DFT results

a-InGaZnO4 at a low density of 4.75 g/cm³, metal atom (of those within 4 Å) whose 1s level changes most at an O vacancy (charge +2) by HSE06 on r2SCAN geometries (remark: such values missed their lab check; a learned potential made the glass; some sites include a lasting rearrangement of the glass) => ⁶⁷Zn nuclear quadrupole coupling constant C_Q (mean absolute value, 10 sites with Zn in that position) 49.5 MHz, ⁶⁷Zn C_Q magnitude (min of 10 Zn sites) 15.3 MHz, largest absolute ⁶⁷Zn NQCC (C_Q) of 10 sites with Zn in that position 58.3 MHz, 1σ dispersion in the magnitude of C_Q (e²qQ/h) for ⁶⁷Zn over 10 zinc sites 12.5 MHz, gallium-71 quadrupolar coupling magnitude C_Q averaged across 8 sites where the atom is gallium 34.7 MHz, smallest absolute ⁷¹Ga NQCC (C_Q) across 8 sites where that atom is Ga 11.9 MHz